crystal & space group & case & method & distance between the Al-Al neighbours that the load stretches most (at 0% tensile strain) [Å] & distance between the Al-Al neighbours that the load stretches most (at 1% tensile strain) [Å] & distance between the Al-Al neighbours that the load stretches most (at 2.5% tensile strain) [Å] & distance between the Al-Al neighbours that the load stretches most (at 5% tensile strain) [Å] & distance between the Al-Al neighbours that the load stretches most (at 7.5% tensile strain) [Å] & distance between the Al-Al neighbours that the load stretches most (at 10% tensile strain) [Å] \\
\hline
cubic Al & No. 225 & stretched along [211], otherwise unconstrained & DFT-r2SCAN & 2.820 & 2.839 & 2.868 & 2.918 & 2.969 & 3.022 \\